DD-PBE0 on HSE06 geometries run on α-aluminum(III) oxide (R-3c), substitutional Ir on the Al site (IrAl), charge -3, spin 1/2, about C1 symmetry, nucleus: Ir with 3 O at 1.98 to 2.25 Å, part of the defect and with the most spin (remark: transition-metal guests' couplings missed their lab check; this charge is never the stable one; the orbital term is left out, and may be large; the isotropic part lacks core polarization) finished: anisotropic ¹⁹³Ir hyperfine constant b (A∥ = a + 2b) = -14.7 MHz